At the r2SCAN+rVV10 level, a bilayer of PtSSe (S-Pt-Se from the bottom) on PtSSe (Se-Pt-S from the bottom) with its upper layer shifted 1/6 of the cell's long diagonal from AcB BcA stacking (sites lettered from the bottom, anions in capitals, AcB CaB is at 1/3) (remark: not checked against measurements) shows an energy relative to AcB CaB stacking of 78.67 meV per unit cell, a spacing of the atomic planes bounding the van der Waals gap of 3.356 angstrom and an electrostatic potential jump from the vacuum below to the vacuum above of -14.3 mV.

At the DFT-HSE06 level, B on Si's site next to Cl on C's site in 4H-SiC (P63mc) (4H polytype, charge -1, spin 1/2, on the hexagonal site of C and the quasi-cubic site of Si, about C1 symmetry, nucleus: C with 4 Si at 1.83 to 1.89 Å, 1.83 Å from the atom with the most spin) shows a principal ¹³C hyperfine coupling constant of smallest magnitude of 30.6 MHz, a ¹³C hyperfine principal value A_2 (intermediate in magnitude) of 31.1 MHz, a largest-magnitude principal component of the carbon-13 HFC tensor of 36.8 MHz and a core contribution to A_iso(¹³C) of -0.21 MHz.